Simulation summary

Calculations on the gas-phase reaction InMe3 + H2S → InMe2(SH) + CH4 with r2SCAN-D4//PBE0-D3(BJ) (remark: not checked against measurements) yield a reaction enthalpy at 298 K of -132.8 kJ/mol. Calculations on ZnO (P63mc) at a doping level of 2.6×10²¹ cm⁻³ (6.25% substitution of Zn by Cd) (periodic array of neutral dopants, at the undoped r2SCAN lattice, no spin-orbit coupling) with TASK on r2SCAN geometries (remark: not checked against measurements) yield a number of free charge carriers in the host bands per impurity atom of 0.00. With transition-state theory on rev-vdW-DF2//r2SCAN+rVV10, we obtain for the reaction [C5H7O2]* + WF6 → F* + [C5H7O2]WF5 at a full inhibitor layer of acetylacetone (enol) (bound by Hacac + NH2* → C5H7O2* + NH3; 3.4 per nm²) on amorphous Si3N4 with 4.3 NH2 and 4.3 NH per nm² (1.16 nm² cell, gas at 10 Pa) (remark: not checked against measurements; a higher saddle may lie on the way; an unconfirmed saddle; its edge-sharing tetrahedra may be unusually reactive; its electronic state is in doubt; one patch of a glass that a learned potential made; the slab has a lower form; with estimated vibrations) a decadic logarithm of the rate coefficient in s⁻¹ for reaction out of the adsorbed state at 400 °C of -10.8. Calculations on an O atom (bonded to 3 In and 1 Zn; 2.61 Å from the defect) at an O vacancy holding one H (charge +1; as H on metal; the missing O was bonded to 2 In and 1 Ga; nearest metals Ga at 1.9 Å, In at 2.3 Å, In at 2.6 Å, Zn at 2.8 Å and In at 3.1 Å) in amorphous InGaZnO4 (cooled at 270 K/ps) with r²SCAN (remark: not checked against measurements; a learned potential made the glass; without the cell's charged background, about 0.2 eV higher per unit of positive charge; with the core hole its sign may differ) yield an initial-state O 1s core-level binding energy shift relative to the O average in the defect-free film of 0.54 eV and an O 1s BE shift (initial state only, same atom, defective minus pristine) of 0.35 eV.